First-principles data

| Compound | Space group | System | Functional | Remark | Result |
|---|---|---|---|---|---|
| Hf2ZrNi | P4/mmm | (110) surface, 11.2 Å film | r2SCAN meta-GGA | - | WF 3.80 eV |
| BaAl2Te4 | P4/nbm | (100) surface, 4.2 Å film | BLYP+D3 | - | electron affinity (EA) 2.48 eV |
| MoRu3Ge4 | R3 | - | r2SCAN meta-GGA | - | V/N 14.6 Å^3/atom |
| Ag8Ga | I4/mmm | (110) surface, 12.1 Å film | HSE12s | - | WF 4.00 eV |
| CuAu-I-type MnPd | - | Bi(Mn), 1 in 16 | DFT (PBEsol) | - | substitution energy E_sub 0.26 eV |
| V3Mo2Sn | Cmmm, no. 65 | - | AM05 | doubtful: it includes the strain energy of another functional's geometry | heat of formation -0.06 eV/atom |
| Ta2WMn(110) | Fm-3m, no. 225 | 4.4 Å film | DFT-LDA | - | electronic DOS in a window of about ±0.2 eV centered on the Fermi energy 1.219 states/eV per atom |
| Fe4Co6NiPd5 | P-1, no. 2 | - | HISS | - | electronic DOS in a window of about ±0.4 eV centered on the Fermi energy 0.272 states/eV per atom; DOS spin polarization near E_F -18.24 %; max. atomic spin moment m_s 3.279 Bohr magnetons |
| CsH6AsC2Se2 | C2/c, no. 15 | Si(As), 1 in 4 | HSE06 hybrid DFT | - | calculated max. energy gap near E_F 1.849 eV; calculated HOMO-LUMO energy gap ΔE_HL 1.640 eV; M_tot per cell 1 Bohr magnetons; max. atomic spin moment m_s 0.276 Bohr magnetons |
| Ba3CaF8 | I4/mmm, no. 139 | - | rev-vdW-DF2 | - | calculated max. energy gap near E_F 6.325 eV; calculated HOMO-LUMO energy gap ΔE_HL 6.325 eV |
| RbK2P | Fm-3m, no. 225 | - | PET-MAD-S 1.6 (machine-learned potential) | - | polycrystalline P-wave velocity 3.285 km s⁻¹; S-wave velocity of the polycrystalline material 1.635 km s⁻¹; θ_D from the mean sound velocity 172.3 K |
| Cu2ZnSnS4 | I-42m | Pb substituting for Zn, 1 in 4 | TM | doubtful: it includes the strain energy of another functional's geometry | substitution energy E_sub 1.62 eV |
| Sn5GeSe6 | C2/m | neutral Sn-on-Se antisite (site 1 of 2), 36-atom cell | GAM | doubtful | M_tot per cell 0.260 Bohr magnetons; max. atomic spin moment m_s 0.032 Bohr magnetons |
| HfPtSi2 | Pmn2_1, no. 31 | neutral Hf(Pt), 32-atom cell | DFT (PBEsol) | - | electronic DOS in a window of about ±0.4 eV centered on the Fermi energy 0.347 states/eV per atom |
| ScTeSe4 | C2/m, no. 12 | freestanding sheet, 1 layer | r2SCAN+D3(BJ) | - | average nearest-neighbor distance ⟨d_NN⟩ 2.705 Å; vertical height h between the lowest and highest atoms 3.243 Å; a-axis lattice constant 3.748 Å; lattice parameter b 6.730 Å |
| Mn4VPtC2 | Immm, no. 71 | - | MACE-MPA-0 (machine-learned potential) | doubtful: it relaxed to a cell whose proportions differ from the given one's by over 8% | heat of formation -0.22 eV/atom |